Simulation summary

In2CoSn intermetallic (F-43m) / HISS / calculated VBM–CBM gap: 0.0 eV